Simulation summary

Within DFT (PBEsol), Pd2IrSbTe2 (Pnma) is found to have a net magnetization of 0.00 μB/atom.

Within r2SCAN+U, CoMn2O6 (P42/mnm) is found to have a net magnetization of 0.00 μB/atom.

monoclinic Nb20C15O4 (#10) was studied in r2SCAN meta-GGA, where its net magnetization equals 0.00 μB/atom.

Cu2W4O13 (P1) was studied in r2SCAN meta-GGA, where its net magnetization equals 0.00 μB/atom.

Within r2SCANh, triclinic Na2Mo3Se4 (#2) is found to have a net magnetization of 0.00 μB/atom.

monoclinic AsS2 (#4) was studied in r2SCAN+rVV10, where its net magnetization equals 0.00 μB/atom.

hexagonal barium hexagallate (#186) was studied in r2SCAN meta-GGA, where its net magnetization equals 0.00 μB/atom.

KTi18Ga6C9O6 (P-31m) was studied in r2SCAN meta-GGA, where its net magnetization equals 0.00 μB/atom.